When Li$_{2}$NbBiO$_{6}$ in R-3 (under biaxial strain of -2% in the (11-20) plane) is calculated with PET-MAD-S 1.6 (machine-learned potential), the energy relative to the unstrained cell is 8.224 meV/atom and the mean in-plane stress, positive in tension is -6.037 GPa. When ordered InP$_{0.625}$As$_{0.375}$ in Pm (+0.8% [100] uniaxial strain) is calculated with PET-OMAD-S (machine-learned potential), the energy relative to the unstrained cell is 0.523 meV/atom and the uniaxial stress, positive in tension is 0.793 GPa. We ran r²SCAN+D4 on tetragonal BiOCl in P4/nmm (+1% uniaxial strain along [001]) and found that its energy relative to the unstrained cell is 0.106 meV/atom and its uniaxial stress, positive in tension is 0.374 GPa. We ran PET-OMat-S (machine-learned potential) on ordered Ga$_{0.4}$Al$_{0.6}$Sb in Cm (under biaxial strain of -4.5% in the (001) plane) and found that its energy relative to the unstrained cell is 35.63 meV/atom and its mean in-plane stress, positive in tension is -4.278 GPa. We ran GGA-PBE on MgZn3O4 in I-42m (-1.5% biaxial strain in the (001) plane) and found that its energy relative to the unstrained cell is 1.907 meV/atom and its mean in-plane stress, positive in tension is -1.610 GPa. When CuAu-I-type GaSb$_{0.5}$As$_{0.5}$ (under biaxial strain of +1% in the (001) plane) is calculated with GGA-PBE, the energy relative to the unstrained cell is 1.271 meV/atom and the mean in-plane stress, positive in tension is 0.820 GPa. When a 2D sheet of CaCl$_{2}$ (in-plane uniaxial ε = +1.5%, ⊥ shortest lattice translation) is calculated with LDA, the energy relative to the unstrained cell is 0.802 meV/atom and the uniaxial stress, positive in tension is 0.377 N/m. When ordered GaP$_{0.25}$As$_{0.5}$Sb$_{0.25}$ in R3m (under biaxial strain of +2% in the (0001) plane) is calculated with GGA-PBEsol, the energy relative to the unstrained cell is 7.983 meV/atom and the mean in-plane stress, positive in tension is 2.742 GPa. When ordered Ga$_{0.75}$Al$_{0.25}$N in Cm (under biaxial strain of +2% in the (001) plane) is calculated with GGA-PBE, the energy relative to the unstrained cell is 8.588 meV/atom and the mean in-plane stress, positive in tension is 5.963 GPa. We ran GGA-PBE on a 2D sheet of ordered MgI$_{1.25}$Br$_{0.75}$ (biaxially strained in plane by +3%) and found that its energy relative to the unstrained cell is 9.273 meV/atom and its mean in-plane stress, positive in tension is 1.012 N/m. We ran revPBE on ordered Ba$_{0.5}$Sr$_{0.5}$TiO$_{3}$ in P4/mmm (under biaxial strain of +1.2% in the (100) plane) and found that its energy relative to the unstrained cell is 3.453 meV/atom and its mean in-plane stress, positive in tension is 3.465 GPa. We ran LDA on ordered SrHf$_{0.5}$Ti$_{0.5}$O$_{3}$ in Amm2 (under biaxial strain of -0.75% in the (001) plane) and found that its energy relative to the unstrained cell is 1.652 meV/atom and its mean in-plane stress, positive in tension is -2.579 GPa.